Simulation summary

[r2SCAN] Y2Au4ZnGa3 (P-4m2): Au–Ga nearest-neighbor distance = 2.45 Å, Au–Zn nearest-neighbor distance = 2.57 Å, Y–Au nearest-neighbor distance = 3.27 Å
[r2SCAN] triclinic La₃IrAu (P1̄, #2): La–Ir nearest-neighbor distance = 2.88 Å, La–Au nearest-neighbor distance = 3.09 Å
[r2SCAN+U] monoclinic CaVSi₂O₇ (C2, #5): Si–O nearest-neighbor distance = 1.60 Å, V–O nearest-neighbor distance = 1.85 Å, Ca–O nearest-neighbor distance = 2.24 Å
[r2SCAN] trigonal Mg₂Al₇ (P3̄1m, #162): closest Al–Al contact distance = 2.81 Å, Mg–Al nearest-neighbor distance = 2.90 Å, closest Mg–Mg contact distance = 2.90 Å
[r2SCAN+rVV10] triclinic RbNaNp₂Br₈ (P1̄, #2): Np–Br nearest-neighbor distance = 2.84 Å, Na–Br nearest-neighbor distance = 2.89 Å, Rb–Br nearest-neighbor distance = 3.25 Å
[r2SCAN] Y5Ru4Pd (P4/mmm): Y–Ru nearest-neighbor distance = 2.89 Å, Y–Pd nearest-neighbor distance = 3.01 Å
[r2SCAN] tetragonal ScHfIn (I4mm, #107): Hf–In nearest-neighbor distance = 3.11 Å, Sc–Hf nearest-neighbor distance = 3.11 Å
[r2SCAN+rVV10] monoclinic SrSeO₃ (P2₁/c, #14): Se–O nearest-neighbor distance = 1.70 Å, Sr–O nearest-neighbor distance = 2.51 Å
[r2SCAN] Ti5FeIr6 (Immm): Ti–Ir nearest-neighbor distance = 2.57 Å, Ti–Fe nearest-neighbor distance = 2.71 Å
[r2SCAN] monoclinic Au₃Zn₂In₂ (C2/m, #12): Au–Zn nearest-neighbor distance = 2.71 Å, Au–In nearest-neighbor distance = 2.80 Å
[r2SCAN] tetragonal Co₃Ir (I4/mmm, #139): closest Co–Co contact distance = 2.56 Å, Co–Ir nearest-neighbor distance = 2.56 Å
[r2SCAN] monoclinic Cr₂Fe₃Rh₄ (C2/m, #12): closest Fe–Fe contact distance = 2.59 Å, Fe–Rh nearest-neighbor distance = 2.59 Å, Cr–Rh nearest-neighbor distance = 2.60 Å
[r2SCAN+rVV10] orthorhombic LiCa₂Br₅ (Cmcm, #63): Li–Br nearest-neighbor distance = 2.56 Å, Ca–Br nearest-neighbor distance = 2.81 Å
[r2SCAN+rVV10] tetragonal Cs₂RbHg₂Br₇ (I4/mmm, #139): Hg–Br nearest-neighbor distance = 2.72 Å, Cs–Br nearest-neighbor distance = 3.58 Å, Rb–Br nearest-neighbor distance = 3.77 Å
[r2SCAN+rVV10] trigonal BiSb₂ (P3̄m1, #164): closest Sb–Sb contact distance = 2.94 Å, Bi–Sb nearest-neighbor distance = 2.99 Å
[r2SCAN] tetragonal Ta₃Mn (P4/mmm, #123): Ta–Mn nearest-neighbor distance = 2.67 Å, closest Ta–Ta contact distance = 2.85 Å
[r2SCAN+rVV10] monoclinic C₁₅H₁₁NO₂ (P2₁, #4): C–H nearest-neighbor distance = 1.08 Å, C–O nearest-neighbor distance = 1.21 Å, C–N nearest-neighbor distance = 1.37 Å, closest C–C contact distance = 1.38 Å
[r2SCAN] orthorhombic Ag₆Zn₆In (Immm, #71): closest Zn–Zn contact distance = 2.57 Å, Ag–Zn nearest-neighbor distance = 2.74 Å, Ag–In nearest-neighbor distance = 3.01 Å
[r2SCAN] monoclinic Sc₂MoMn₃ (C2/m, #12): Mo–Mn nearest-neighbor distance = 2.57 Å, closest Mn–Mn contact distance = 2.61 Å, Sc–Mn nearest-neighbor distance = 3.03 Å
[r2SCAN+rVV10] triclinic C₆H₁₀NO₅P (P1̄, #2): H–O nearest-neighbor distance = 0.99 Å, H–N nearest-neighbor distance = 1.04 Å, C–H nearest-neighbor distance = 1.08 Å, C–N nearest-neighbor distance = 1.34 Å, P–O nearest-neighbor distance = 1.51 Å
[r2SCAN] Sr3InAlSi2 (Imm2): Al–Si nearest-neighbor distance = 2.52 Å, In–Si nearest-neighbor distance = 2.65 Å, Sr–Si nearest-neighbor distance = 3.30 Å, Sr–Al nearest-neighbor distance = 3.31 Å
[r2SCAN] monoclinic Sr₈Cu₂Au (C2/m, #12): Sr–Cu nearest-neighbor distance = 3.06 Å, Sr–Au nearest-neighbor distance = 3.09 Å
[r2SCAN+U] tetragonal Ca₂MnTiO₆ (I4/m, #87): Mn–O nearest-neighbor distance = 1.89 Å, Ti–O nearest-neighbor distance = 1.94 Å, Ca–O nearest-neighbor distance = 2.42 Å
[r2SCAN] monoclinic SrAuF₆ (C2/m, #12): Au–F nearest-neighbor distance = 1.91 Å, Sr–F nearest-neighbor distance = 2.53 Å
[r2SCAN] tetragonal Ca₂NiRh₃Sn₄ (P4̄m2, #115): Ni–Sn nearest-neighbor distance = 2.58 Å, Rh–Sn nearest-neighbor distance = 2.58 Å, Ca–Ni nearest-neighbor distance = 3.38 Å
[r2SCAN+U] monoclinic CsRb₂NpF₆ (C2/m, #12): Np–F nearest-neighbor distance = 2.32 Å, Rb–F nearest-neighbor distance = 2.78 Å, Cs–F nearest-neighbor distance = 2.90 Å
[r2SCAN] tetragonal SrZrN₂ (I4₁/amd, #141): Zr–N nearest-neighbor distance = 2.18 Å, Sr–N nearest-neighbor distance = 2.47 Å
[r2SCAN] hexagonal Mg₂NbB₆ (P6/mmm, #191): closest B–B contact distance = 1.77 Å, Nb–B nearest-neighbor distance = 2.45 Å, Mg–B nearest-neighbor distance = 2.46 Å
[r2SCAN] cubic Y₄PdAl₁₂ (Im3̄m, #229): Pd–Al nearest-neighbor distance = 2.52 Å, closest Al–Al contact distance = 2.80 Å, Y–Al nearest-neighbor distance = 3.05 Å
[r2SCAN+rVV10] orthorhombic CsLaCdPo₃ (Cmcm, #63): Cd–Po nearest-neighbor distance = 2.90 Å, La–Po nearest-neighbor distance = 3.30 Å, Cs–Po nearest-neighbor distance = 3.87 Å
[r2SCAN] Fr2KLaF6 (Fm-3m): La–F nearest-neighbor distance = 2.32 Å, K–F nearest-neighbor distance = 2.56 Å, Fr–F nearest-neighbor distance = 3.45 Å
[r2SCAN+rVV10] monoclinic Ca₂InSbAs (P2₁/m, #11): In–As nearest-neighbor distance = 2.66 Å, Ca–As nearest-neighbor distance = 2.96 Å, In–Sb nearest-neighbor distance = 3.16 Å